Calculations on the (1 1 0) surface plane of Hf2RuRh in No. 225 (6.8 Å thick film) with BEEF-vdW yield a work function of 4.36 eV.
Calculations on the (11-20) surface of Sc2AsTe in P63/mmc (9.8 Å film) with DFT-LDA yield a work function of 4.04 eV.
Calculations on the (100) surface of Cs2TcBr4I2 in I4/mmm (7.8 Å film) with HISS yield a work function of 6.27 eV.
With GGA-PBEsol, we obtain for the (100) surface of CeRh2Sn2 in P4/nmm (6.6 Å film) a work function of 3.91 eV.
With HSE06 hybrid DFT, we obtain for the (1 1 0) surface plane of Hf3Cu in No. 123 (6.6 Å thick film) a work function of 3.89 eV.
With HSE12s, we obtain for the (100) surface of Pt2CuIn in I4/mmm (8.1 Å film) (remark: doubtful: the k-mesh, or the interpolation on it, may be too coarse) a work function of 4.64 eV.
Calculations on the (100) surface of SrIrBN in P4/nmm (5.6 Å film) with HSE06 hybrid DFT yield a work function of 3.65 eV.
Calculations on the (0001) surface of ScPd2In2 in P-3m1 (10.9 Å film) with BEEF-vdW yield a work function of 4.16 eV.
With r2SCAN meta-GGA, we obtain for a (11-20) film of MgYAu4Zn2 (about 9 Å thick, with Cd for the outermost Au) a work function of 4.06 eV.
With GGA-PBEsol, we obtain for a (110) film of MgYAuAg (about 7 Å thick, with In for the outermost Ag) a work function of 3.87 eV.
With HSE06 hybrid DFT, we obtain for the (1 0 1) surface plane of Ta4RhCo in No. 124 (7.8 Å thick film) a work function of 4.29 eV.
Calculations on the (0 1 0) surface plane of Au4Cu2Zn3 in No. 12 (3.8 Å thick film) with HISS yield a work function of 4.49 eV.